Within PBEsol with a finer k-mesh on r2SCAN+rVV10 geometries, a P4mm BaTiO3(001) ferroelectric capacitor with SrO-terminated SrRuO3(001) top and bottom electrodes in short circuit (17 cation planes thick, ending in TiO2, cubic perovskite SrRuO3 strained to fit the film, abrupt single-domain model, with Zr in place of all the outermost cations at its top interface) (remark: not checked against measurements) is found to have a Eup − E_down per unit area of 0.01 J/m^2. Within r2SCAN, an In atom (neighbours O at 2.11, 2.12, 2.13, 2.25 and 2.25 Å; nearest metal Ga at 3.25 Å; 4.98 Å from the defect) at an O vacancy (charge +1; the missing O was bonded to 4 Zn; nearest metals Zn at 1.9 Å, Zn at 1.9 Å, Zn at 2.7 Å, Zn at 2.7 Å and Zn at 3.4 Å) in amorphous 1:1:4 indium-gallium-zinc oxide (remark: not checked against measurements; a learned potential made the glass; it may ionize in a larger cell; this method's Ga and In couplings were 30 to 70% too small in two measured radicals; the isotropic part lacks core polarization; this form is never the stable one in HSE06) is found to have a ¹¹⁵In isotropic hyperfine coupling constant of 98.0 MHz, a smallest-magnitude principal value of the ¹¹⁵In hyperfine tensor of 97.0 MHz, a ¹¹⁵In hyperfine coupling tensor principal component (intermediate in magnitude) of 97.0 MHz and a largest-magnitude principal value of the ¹¹⁵In hyperfine tensor of 102 MHz. the RuO(a) → Ru(a) + O(a) dissociation step on the Ru(0001) facet was studied in rev-vdW-DF2 (remark: this method missed its lab check), where its activation energy from the adsorbed reactant equals 0.33 eV. Within r2SCAN-D4//PBE0-D3(BJ), the gas-phase reaction AlH2I → AlH + HI (remark: not checked against measurements) is found to have an enthalpy change of the reaction at 298 K of 283.8 kJ/mol. The F(i)–H(i) pair in monoclinic hafnium oxide (net magnetization 1 μB (q = -1), 0 μB (q = -2), metastable geometry for q = -2) was studied in HISS (remark: one charge is never the lowest (negative U); a lower electronic state was found; the pair isn't bound at some charges; one charge would lose its carrier to a band; such values missed their lab check), where its vertical photoionization energy for electron emission from charge state -2 equals 0.84 eV. Within ωB97M-V//ωB97X-D3(BJ), gaseous SbOF2 (name: difluorooxoantimony) (remark: a ground state's spin is unsure) is found to have a positive-ion energy change on relaxing from the neutral's geometry of -0.48 eV. the gas-phase protolysis InCp + HCOOH → In(HCOO) + CpH was studied in r2SCAN-D4//ωB97X-D3(BJ), where its ΔH of reaction at 298 K equals 0.1 kJ/mol. Within r2SCAN with spin–orbit coupling, LuNiP [P63/mmc] (at the r2SCAN equilibrium geometry) is found to have a mean Fermi velocity vF of 4.99 ×10⁵ m/s. a free-standing (0001) film of 8 cation layers cut from layered hexagonal (P63/mmc) ZnO (indices in the a, b, c = 3.4, 3.4, 4.4 Å setting, adsorbate-free) was studied in r2SCAN+rVV10 (remark: the same calculation in HSE06 missed its lab check; the k-mesh can miss a band edge), where its E_vac − E_VBM(bulk) averaged over both surfaces equals 5.70 eV. the gas-phase dissociation ZrCl3(SMe)⁻ → ZrCl2(SMe)⁻ (rearranged) + Cl was studied in ωB97M-V//ωB97X-D3(BJ) (remark: not checked against measurements; a ground state's spin is unsure), where its ΔE of dissociation at 0 K equals 5.23 eV. The reaction Al-O + H2O → Al-OH + H-O of one molecule with one Al-O bond in amorphous Al3O3N (at one 1.79 Å bond picked as typical, with the attacked Al bonded to 2 O and 2 N, and the leaving O to 3 Al at angles of 89° and 131° to the bond) was studied in r2SCAN on r2SCAN+rVV10 geometries (remark: not checked against measurements; a learned potential made the glass; other bonds change too; the search is unsure in glasses with a metal), where its encounter complex energy relative to the infinitely separated molecule and glass equals 1.35 eV. Within r2SCAN-D4//ωB97X-D3(BJ), gas-phase dissociative attachment (e + FeH2(CO)2 → CO + FeH2(CO)⁻) (remark: not checked against measurements) is found to have a 0 K thermochemical threshold energy of -0.06 eV. An O atom (bonded to 1 In and 2 Ga; 3.32 Å from the defect) at an O vacancy (charge 0; the missing O was bonded to 2 In and 1 Zn; nearest metals In at 1.7 Å, In at 2.0 Å, Zn at 2.6 Å, Ga at 3.4 Å and Ga at 3.7 Å) in amorphous InGaZnO4 was studied in r2SCAN (remark: such values missed their lab check; a learned potential made the glass), where its ¹⁷O NMR quadrupolar coupling parameter C_Q equals 5.54 MHz and its quadrupolar asymmetry equals 0.14. Within DD-r2SCAN, interstitial P in ZrSiO4 [I41/amd] (in the lowest form on its migration path) (remark: a rival form or path lies close; not checked against measurements) is found to have a defect relaxation volume in charge state -1 at EF = E_VBM of 15.6 Å³ and a relaxation volume at charge -1, Fermi level at the bottom of the conduction band of 11.3 Å³. ruthenium interstitial in amorphous ZrO2 (net charge +4, mean of per-cell minimum-energy sites) was studied in r2SCAN (remark: this method missed its lab check; a learned potential made the glass), where its first-neighbour distance of the Ru atom equals 1.88 Å. Mo((CH3)3CN)2(NH2) adsorbed on Mo/N-terminated β-Mo2N(001) was studied in rev-vdW-DF2 (remark: the program warned about an electronic state), where its minimum Mo-Mo bond length between adsorbate and surface equals 2.70 Å, its minimum bond length from adsorbed-species nitrogen to surface molybdenum equals 2.03 Å, its C-C bond length of the adsorbed species equals 1.54 Å, its longest intra-adsorbate Mo-N bond length equals 2.12 Å and its longest intra-adsorbate C-N bond length equals 1.47 Å. Within ωB97X-D3(BJ), gaseous Ru(EtCp)⁺ (singlet, cation of: (ethylcyclopentadienyl)ruthenium) is found to have a shortest central atom–ligand distance d(Ru–C) of 2.085 Å and a center-to-ligand d_max(Ru–C) of 2.095 Å. Within r2SCAN with HSE06 band edges, F(As) in zinc-blende gallium arsenide [F-43m] is found to have a zero-phonon energy for electron capture at a centre of charge +2 of 0.72 eV, a Franck-Condon shift dFC for capture of an electron by a center of charge +2 of 0.33 eV, a mean phonon energy of the q → q − 1 electron-capture transition with q = +2 of 15 meV, a lower limit of the Huang-Rhys parameter for electron capture at q = +2 of 21.5, a classical energy barrier to non-radiative electron capture by the defect in charge state +2 of 0.11 eV and a 300 K emission peak width (FWHM) for capture of a CBM electron by the +2 charge state of 0.31 eV. Within r2SCAN+rVV10, the reaction MoCl5 → MoCl4* + Cl* at a full inhibitor layer of C6H6 (bound by C6H6 → C6H5* + ½ H2; 2.7 per nm²) on bare W(110) (1.48 nm² cell) (remark: not checked against measurements; the inhibitors move aside, over an unknown barrier) is found to have a reaction energy from the separated reactants to the adsorbed products of -2.17 eV. Within HSE06, Zn(Si) in β-silicon carbide is found to have a r_min(Zn–C), charge state q = -2 of 2.04 Å and a displacement of Zn from the lattice site in charge state -2 of 0.00 Å. Within PBEsol, a (001) superlattice of anatase TiO2 and GeO2 (2 and 2 cation planes in turn, stress-free, space group P21/m, the ideal anatase cell's axes a ≤ b, single domain at 0 K and fixed strain) (remark: the same calculation in r2SCAN+rVV10 missed its lab check) is found to have a k value normal to the layers between fields of ±1 MV/cm of 13.2, a polarization change ΔP⊥ under 1 MV/cm applied normal to the layers of 1.08 μC/cm2 and a dielectric energy density under a field of 1 MV/cm applied normal to the layers of 0.54 J/cm³. A Zn atom (bonded to 4 O at 1.92 to 2.13 Å) in amorphous 1:3:6 indium-gallium-zinc oxide (defect-free, melt-quenched sample 4) was studied in LAK on r2SCAN geometries (remark: such values missed their lab check; a learned potential made the glass), where its ⁶⁷Zn quadrupolar coupling constant C_Q equals 38.2 MHz. the gas-phase reaction Si2Cl6 + HF → SiFCl3 + SiHCl3 was studied in r2SCAN-D4//PBE0-D3(BJ) (remark: not checked against measurements; the barrier from the reactants' complex may be much higher), where its enthalpy of activation, ΔH‡, at T = 298 K for a single step, with separated reactants as the zero of enthalpy equals 152.1 kJ/mol. Within r2SCAN+rVV10, a Se vacancy with added H near the interface of amorphous HfO2 on monolayer WSe2 (1L-WSe2 side of interface 1, defect-interface separation 1.6 Å) (remark: one site in one model; the passivant doesn't stay bonded at the defect; its depth differs with its charge; the same calculation in HSE06 missed its lab check) is found to have a defect level (+1/0) above the valence band edge of monolayer WSe2 of 0.36 eV.